Formula, Symmetry, Case, Functional, Remark, Result
GaN (gallium nitride), -, "antimony at the gallium position, net spin 0 μB at charge +2 and 1 μB at charge +1", r2SCAN + one-dimensional multiphonon theory with HSE06 coupling, "from an extrapolated curve; near or past the s-wave limit, so it only shows fast capture; such values missed their lab check badly, and real capture can be far faster", direct MPE electron capture cross section at room temperature (initial charge +2) 2.8e-12 cm²
monoclinic hafnium oxide, P21/c, "tantalum interstitial, net spin 0 μB at charge +1 and 1 μB at charge 0", HISS + one-dimensional multiphonon theory with HSE06 coupling, "a lower electronic state was found; the carrier changes its orbital on the way; from an extrapolated curve; near or past the s-wave limit, so it only shows fast capture; such values missed their lab check badly, and real capture can be far faster", direct MPE electron capture cross section at room temperature (initial charge +1) 2.4e-13 cm²